DFT results

Nb10SnPb [No. 12] / BEEF-vdW / density of states within about 0.4 eV of the Fermi level: 0.867 states/eV per atom
TiTaMnRu [Cmm2] / HSE06 / density of states within about 0.4 eV of the Fermi level: 0.171 states/eV per atom